hexagonal BN, vacancy-Si pair (VN–SiB), at the measured lattice, charge +1, spin 1/2, about C2 symmetry, nucleus: B with 3 N at 1.43 to 1.44 Å, 2.45 Å from the atom with the most spin, mean of 2 alike by HSE06 (remark: in a test radical the isotropic part was over 25% off the all-electron value) => smallest-magnitude principal value of the ¹¹B hyperfine tensor 11.8 MHz, principal ¹¹B hyperfine coupling constant with the second-largest absolute value 12.0 MHz, boron-11 HFC principal value (largest in magnitude) 17.3 MHz, part of the ¹¹B hyperfine constant a<sub>iso</sub> due to core-electron spin polarization -1.34 MHz